DFT results

At the rev-vdW-DF2 level, a bilayer of H-MoSeTe (Se-Mo-Te from the bottom) in AbA BcB stacking (sites labeled bottom to top, uppercase for anions and lowercase for cations) (remark: not checked against measurements) shows an out-of-plane potential difference (top minus bottom, in vacuum) of 1215.2 mV, an interlayer C-mode frequency (rigid-layer approximation) of 17.8 1/cm and an interlayer breathing mode frequency in the rigid-layer approximation of 27.5 1/cm.
At the rev-vdW-DF2 level, a bilayer of GaSe-type GaInS2 (S-Ga-In-S from the bottom) on PtSe2 in AbC CbbC stacking (stacking written from the bottom layer up, anion sites capitalized, lattice mismatch fully accommodated by strain) (remark: not checked against measurements) shows an out-of-plane potential difference (top minus bottom, in vacuum) of -280.0 mV.
At the rev-vdW-DF2 level, a bilayer of GaSe-type Ga2SeTe (Se-Ga-Ga-Te from the bottom) in AbbA AccA stacking (sites labeled bottom to top, uppercase for anions and lowercase for cations) (remark: not checked against measurements) shows an out-of-plane potential difference (top minus bottom, in vacuum) of 719.0 mV.
According to rev-vdW-DF2, a vertically stacked bilayer of HfSSe over GaSe (HfSSe ordered Se-Hf-S from below) in AbbA CaB stacking (stacking written from the bottom layer up, anion sites capitalized, lattice mismatch fully accommodated by strain) (remark: not checked against measurements) has an out-of-plane potential difference (top minus bottom, in vacuum) of 76.6 mV, an interlayer C-mode frequency (rigid-layer approximation) of 11.3 1/cm and an interlayer breathing mode frequency in the rigid-layer approximation of 26.0 1/cm.